1. interstitial H near the interface of Si2N2O on Si(001), 0.1 Å into the amorphous Si2N2O from interface 2, bonded to 1 N at charge +1, bonded to 1 Si at charge -1, Fermi level at the VBM of Si, against H2 molecules: r2SCAN (remark: one site in one model; not checked against measurements) formation energy (charge 0) 1.11 eV
2. interstitial F in amorphous Ga-Zn oxide (Ga:Zn = 5:1), at a site where it rests at charge -1 as a fluoride ion, with F bonded to Ga at 1.94 Å, Ga at 1.95 Å, Fermi level at the conduction band minimum, against ½F2: r2SCAN (remark: a learned potential made the glass; not checked against measurements; one site in one model) formation energy (charge -1) -3.43 eV